Compound, Case, Functional, Remark, "Energy to dissolve Al from α-alumina, with the displaced host cations forming monoclinic ZrO2 [eV per Al]"
vacuum-separated ZrO2 (001) slab containing 6 cation layers and constructed from the monoclinic structure (space group P21/c), "2×1 cell, bare, doped with 2 Al for Zr and 1 O vacancy per 54 Å² cell, dopants in the middle layers", one-shot HSE06 on r2SCAN+rVV10 orbitals and geometries, not checked against measurements; the doped film is only metastable, 0.966